Calculated properties

formula; space group; system; method; density of states within about 0.4 eV of the Fermi level [states/eV per atom]
Hf3Ge; P1; neutral vacant hafnium site (Va_Hf) (next to 3 Ge and 10 Hf), 32-atom host supercell; r2SCAN meta-GGA; 0.822